Simulation summary

r²SCAN run on VCo₇ [Fm3̄m] finished: saturation magnetization = 1.29 T, P(EF) = -76 %
r²SCAN run on Hf₃Zr₃CrBi₂ [P6̄2m] finished: saturation magnetization = 0.15 T, P(EF) = 21 %
r²SCAN+U run on CrAm₂SbO₇ [Imma] finished: saturation magnetization = 0.75 T
r²SCAN run on CaBi₂GaO₆ [R3] finished: saturation magnetization = 0.085 T